DFT results

crystal; symmetry; system; method; remark; result
gaseous Ir(acac)(CO)2; -; name: (acetylacetonato)dicarbonyliridium; ωB97X-D3(BJ); -; "iridium–oxygen distance (centre to ligand) 2.041 Å; iridium–carbon distance (centre to ligand) 1.847 Å; θ(C–Ir–C) 90 deg; minimum C-Ir-O angle 91 deg; maximum C-Ir-O angle 179 deg; θ(O–Ir–O) 88 deg"
AlSb; -; Ga incorporated on the Al sublattice, neutral, defect concentration 1 × 10²⁰ cm⁻³; r2SCAN + T-matrix and Boltzmann transport; this method missed its lab check; "lattice thermal conductivity κL at 300 K for a boundary mean free path of 20 nm 5.79 W m⁻¹ K⁻¹; lattice thermal conductivity κL at 300 K for a boundary mean free path of 100 nm 14.7 W m⁻¹ K⁻¹; lattice thermal conductivity κL at 300 K for a boundary mean free path of 1000 nm 30.8 W m⁻¹ K⁻¹"
a parallel bilayer of MoS2 in AbA BcB stacking; -; sites lettered from the bottom, anions in capitals; rev-vdW-DF2; not checked against measurements; "E_VBM − E_vac (top side) -5.738 eV; conduction-band minimum (CBM) measured from the upper-surface vacuum level -4.472 eV"
bare (010) surface of NiSi (space group Pnma, b < a and b < c); -; "surface Ni atom (bonded to 5 Si, and to Ga of the adsorbate; 0.1 Å above the adsorbate-free surface's top heavy atom) beside reacted GaMe3 (split into CH3Ga (on Ni and Si) and 2 × CH3 (on Si)), surface coverage 0.89 nm⁻²"; PBEsol ΔSCF on r2SCAN+rVV10 geometries; "its lab check passed, but had no case like this; the thin slab distorts; the surface is metastable, as it has a lower form; other products may be lower"; Ni 2p3/2 BE shift from the substrate signal -0.62 eV
clean CoSi₂(111) with the surface stacking sequence Si/Co/Si; -; "surface Co atom (bonded to 7 Si, and to As of the adsorbate; 0.4 Å below the adsorbate-free surface's top heavy atom) beside intact adsorbed AsH3, surface coverage 0.91 nm⁻²"; r2SCAN ΔSCF on r2SCAN+rVV10 geometries; "its lab check passed, but had no case like this; its calibration, in a metal, may not carry over"; cobalt 2p3/2 electron binding energy below the Fermi level after calibration against a single experimental peak 778.47 eV
4-layer stack of BN in Ab Ba Ac Ca stacking; -; site letters run upward through the stack, cations lowercase and anions uppercase; optB86b-vdW; not checked against measurements; "vdW gap d_vdW between layers 1 and 2 from the bottom (atomic plane to atomic plane) 3.271 Å; vdW gap d_vdW between layers 2 and 3 from the bottom (atomic plane to atomic plane) 3.248 Å; vdW gap d_vdW between layers 3 and 4 from the bottom (atomic plane to atomic plane) 3.275 Å"
gas-phase reaction Mg(acac)2(NH3) → Mg(acac)2 + NH3; -; acac: acetylacetonato; CCSD(T)//PBE0-D3(BJ); not checked against measurements; DH_298 (bond dissociation enthalpy) 50.6 kJ mol⁻¹
gas-phase reaction AsI2 → AsI + I; -; -; a collision-limit estimate on ωB97M(2)//PBE0-D3(BJ); not checked against measurements; "log₁₀ of the upper-bound high-pressure-limit rate coefficient in s⁻¹ at 200 °C -5.6; log₁₀ of the upper-bound high-pressure-limit rate coefficient in s⁻¹ at 300 °C -2.0; log₁₀ of the upper-bound high-pressure-limit rate coefficient in s⁻¹ at 400 °C 0.6"
W vacancy in a stack of orthorhombic Hf0.5Zr0.5O2 between W(001) electrodes; -; interface 1, electrode-side interfacial plane, coordination 2 Hf + 8 W, 7.5×10^13 cm^-2; r2SCAN; "one site in one model; the defect moves or rebonds away from this site"; nearest W-W distance spanning the vacancy 2.60 Å
amorphous SiO₂ with 4.1 OH/nm²; -; "reaction O-H* + Ru(EtCp)2 → O-Ru(EtCp)* + EtCpH (Ru(EtCp)2 = bis(ethylcyclopentadienyl)ruthenium) at a full inhibitor layer of butyl(dimethylamino)dimethylsilane (bound by SiMe2(nBu)(NMe2) + H* → SiC6H15* + C2H7N; 2.1 per nm²), supercell area of 1.45 nm²"; r2SCAN+rVV10; "not checked against measurements; one patch of a glass that a learned potential made; the separated products may be too high; the slab has a lower form"; energy of the separated products relative to the separated reactants 2.33 eV
WSi₂; I4/mmm; Ga replacing W at a stacking fault with (110) fault plane, fault vector 1/4[1-11]; r2SCAN; not checked against measurements; "E_seg at the site nearest the fault plane, negative for binding -0.104 eV; ΔE_seg (most favorable site near the fault, negative = segregation favored) -0.309 eV"
transition state for the oxidative addition reaction Co(CH₂CHCH₂)(CO)₂ + H₂ → CoH₂(CH₂CHCH₂)(CO)₂ in the gas phase; -; 2-step reaction in the singlet state, step 2; ωB97X-D3(BJ); -; "breaking H–H bond length 1.44 Å; Mayer bond order of the H-H bond cleaved in the reaction 0.21; Co–H separation for the bond created by the reaction 1.46 Å"
amorphous Ga-Zn-O with Ga:Zn = 1:1; -; "O atom (bonded to 4 Zn; 2.90 Å from the defect) at an O vacancy (charge 0; the missing O was bonded to 1 Ga and 3 Zn; nearest metals Ga at 1.6 Å, Zn at 1.8 Å, Zn at 2.5 Å, Zn at 2.7 Å and Ga at 3.6 Å)"; r2SCAN; "such values missed their lab check; a learned potential made the glass"; "¹⁷O quadrupole coupling constant (C_Q) -3.04 MHz; electric field gradient asymmetry parameter 0.80"
bare TiN(100); -; "reaction C2H3O2* + H2O → AcOH + OH* at a full inhibitor layer of acetic acid (bound by AcOH → C2H3O2* + ½ H2; 5.6 per nm²), 1.78 nm² cell, gas at 10 Pa"; transition-state theory on optB88-vdW//r2SCAN+rVV10; r2SCAN+rVV10 missed its lab check on layers' densities and losses; "Arrhenius activation energy of the gaseous product's desorption step, 250 °C 0.91 eV; lg(k_des/s⁻¹) for gaseous product desorption, T = 250 °C 8.9"
the first transition state in the aqueous cleavage of the Si-O bond of Si(OSiH3)3-OH (a cluster model of SiO2) by water; -; "3 further explicit waters, in pure water, associative path; at this point: Si-O forms"; B3LYP-D4/C-PCM; -; "r(Si–O_leaving) 1.634 Å; imag. freq. (abs. value) 91 1/cm; d(Si–O) of the forming bond 2.255 Å; forming bond–leaving group bond angle 86 deg"
amorphous Ga-Zn-O with Ga:Zn = 1:5; -; "O atom (neighbours Zn at 1.90 Å (which has 4 O), Zn at 1.91 Å (4 O), Zn at 1.93 Å (4 O); 2.64 Å from the defect) at interstitial H (charge -1; as H on metal; nearest metals Zn at 1.6 Å, Zn at 1.7 Å, Zn at 2.2 Å, Zn at 2.8 Å and Zn at 3.2 Å)"; HSE06 ΔSCF on r2SCAN geometries; "not checked against measurements; a learned potential made the glass; usually not the lowest form at this charge; includes a lasting rearrangement of the glass; without the cell's charged background, about 0.2 eV higher per unit of positive charge"; ΔBE(O 1s) relative to the O mean in the defect-free film -0.96 eV